Calculated properties

At the r²SCAN level, Ga$_6$Au$_5$Ca$_3$ (space group Pmmn) shows an energy of formation of -0.61 eV per atom.
According to r²SCAN, AlGaCa (space group P6$_3$mc) has an energy of formation of -0.48 eV per atom.
According to r²SCAN, Ag$_3$Ba$_6$N (space group P2$_1$/c) has an energy of formation of -0.28 eV per atom.
According to r²SCAN+rVV10, AuBaSbSe$_3$ (space group P2$_1$/m) has an energy of formation of -0.86 eV per atom.
According to r²SCAN, LaMg4Ga2 (space group P42/mnm) has an energy of formation of -0.34 eV per atom.
According to r²SCAN, Ir$_2$MnMg (space group P4/mmm) has an energy of formation of -0.39 eV per atom.
According to r²SCAN+U, Fe$_2$O$_4$B (space group Pc) has an energy of formation of -2.02 eV per atom.
According to r²SCAN, SrIrIn6 (space group P4/mmm) has an energy of formation of -0.37 eV per atom.